DFT results

Within PBE+D3, the (11-20) surface of MgZnO2 [R-3m] (6.0 Å film) is found to have an ionization potential of 4.95 eV.
The (001) surface of InI [Cmcm] (11.7 Å film) was studied in PBE, where its ionization potential equals 5.28 eV.
Within PBE, a sheet of Bi2Te2Se (remark: doubtful) is found to have an ionization potential of 5.90 eV.
Within PBE, the (11-20) In2PSb surface [#160] (6.5 Å thick) is found to have an ionization potential of 4.73 eV.
A sheet of La2GeBr2 [#166] (layer number N = 1) was studied in r2SCAN+D3(BJ), where its ionization potential equals 4.89 eV.
Within HSE06@PBE, the (11-20) surface of CdZnS2 [R3m] (4.0 Å film) is found to have an ionization potential of 6.86 eV.
Within PBE, the (010) M'-TaYO4 surface (16.3 Å thick) is found to have an ionization potential of 7.47 eV.
the (110) zinc-blende AlP surface (13.6 Å thick) was studied in PW91, where its ionization potential equals 5.78 eV.
the (110) anatase HfO2 surface (4.2 Å thick) was studied in BLYP, where its ionization potential equals 4.93 eV.
Within PBEsol, the (110) surface of OsRuAs4 [P2/m] (5.3 Å film) is found to have an ionization potential of 4.56 eV.
the (001) monoclinic GaInO3 surface (11.8 Å thick) was studied in PBE, where its ionization potential equals 6.58 eV.
Within LDA+U, the (010) surface of TiGeO4 [Cmmm] (6.4 Å film) is found to have an ionization potential of 8.01 eV.
Within PBE, the (11-20) facet of zinc hafnium oxide ZnHfO3 [#161] (7.9 Å thick) is found to have an ionization potential of 6.15 eV.
Within PBE+D3, a sheet of Ga2TeSe [#8] (layer number N = 1) (remark: doubtful) is found to have an ionization potential of 5.06 eV.
the (010) Cd3SSeTe surface [#44] (8.9 Å thick) was studied in PBE, where its ionization potential equals 5.43 eV.
The (001) facet of hafnium tin oxide HfSnO4 [#13] (10.6 Å thick) was studied in PBE+rVV10L, where its ionization potential equals 5.96 eV.